Simulation summary

Within DD-PBE0 on HSE06 geometries, a La_{Hf}-Ta_{Hf} pair in ferroelectric orthorhombic HfO2 (charge +1, spin 1/2, about C1 symmetry, nucleus: Hf with 7 O at 2.03 to 2.28 Å, 4.0 Å from the atom with the most spin) (remark: a lower, rearranged state exists; the electron may be partly the host's own; the isotropic part lacks core polarization) is found to have an isotropic ¹⁷⁷Hf hyperfine coupling a of 13.4 MHz and an axial ¹⁷⁷Hf hyperfine coupling b (A∥ = a + 2b) of 5.07 MHz.